First-principles data

DFT (PBEsol) run on Ca₄Mg₂BiAsSb₂ (Pm) finished: reciprocal of the direction-averaged inverse hole effective mass = 0.234 m0, G_VRH = 23.94 GPa, E_Hill = 59.74 GPa, Poisson's ratio (Voigt–Reuss–Hill average) = 0.247, longitudinal sound velocity vl (polycrystalline) = 4.044 km/s
DFT (PBEsol) run on Fr₂LaInI₆ (Fm3̄m) finished: reciprocal of the direction-averaged inverse hole effective mass = 0.384 m0
r2SCAN meta-GGA run on CsTlTeSe₄ (Cm) (remark: doubtful) finished: reciprocal of the direction-averaged inverse hole effective mass = 0.907 m0
r2SCAN meta-GGA run on Ga₇NAs₆ (R3) finished: reciprocal of the direction-averaged inverse hole effective mass = 0.127 m0
BLYP+D3(BJ) run on Al2SeS (P2/m) finished: reciprocal of the direction-averaged inverse hole effective mass = 0.439 m0, G_VRH = 23.18 GPa, E_Hill = 58.62 GPa, highest Γ-point phonon frequency of the simulation cell = 484.9 cm⁻¹, Poisson's ratio (Voigt–Reuss–Hill average) = 0.265
r2SCAN+D4 run on CdBe₂S₂Se (Imm2) (remark: doubtful) finished: reciprocal of the direction-averaged inverse hole effective mass = 0.770 m0
rMS-RPBEl run on Ag3NbS3Se (R3m) finished: reciprocal of the direction-averaged inverse hole effective mass = 0.757 m0
mBJ run on Li2YBiTe4 (P2/m) finished: reciprocal of the direction-averaged inverse hole effective mass = 0.323 m0